DFT results

1. TiNb4In in Cmmm, No. 65, (110) face, top layer In, then Nb and, on the other side, top layer Nb, then Nb and Ti: DFT-r2SCAN mean E_surf 2.18 J/m², mean direction-averaged surface stress (tensile positive) 2.1 N/m
2. In2AlN3 in Cmc21, No. 36, (110) face, top layer InAlN, then N and, on the other side, top layer N, then In: DFT-r2SCAN mean E_surf 1.77 J/m², mean direction-averaged surface stress (tensile positive) -0.2 N/m
3. HoPt2Si in Pnma, (010) surface, ending in HoSi over Pt and, on the other side, ending in Pt over Pt: DFT-r2SCAN mean E_surf 1.90 J/m², mean direction-averaged surface stress (tensile positive) 0.3 N/m
4. Zr4GaSi in I422, No. 97, (110) face, top layer 2 Zr, then Zr and, on the other side, top layer Zr, then GaSi: DFT-r2SCAN mean E_surf 2.16 J/m², mean direction-averaged surface stress (tensile positive) 1.7 N/m
5. La3Si6N11 in P4bm, No. 100, (111) face, top layer 2 N, then 2 Si and, on the other side, top layer La, then 2 N: DFT-r2SCAN mean E_surf 1.81 J/m², occupied surface-state energy relative to the VBM 0.18 eV, depth of empty surface states below the conduction band minimum 1.12 eV, mean direction-averaged surface stress (tensile positive) 0.0 N/m
6. ZrBe5 in P6/mmm, (0001) surface, ending in ZrBe2 over 3 Be and, on the other side, ending in 3 Be over ZrBe2: DFT-r2SCAN mean E_surf 2.62 J/m², mean direction-averaged surface stress (tensile positive) 0.9 N/m
7. Co2HfGa in Fm-3m, (111) surface, ending in half a plane of Co over Hf and, on the other side, ending in half a plane of Co over Ga: DFT-r2SCAN mean E_surf 2.56 J/m², mean direction-averaged surface stress (tensile positive) 2.2 N/m
8. Sc5AsS4 in Immm, No. 71, (001) face, top layer half a layer of ScS, then ScS, ScS and ScAs and, on the other side, top layer half a layer of ScS, then ScS and ScAs: DFT-r2SCAN mean E_surf 1.01 J/m², mean direction-averaged surface stress (tensile positive) 0.9 N/m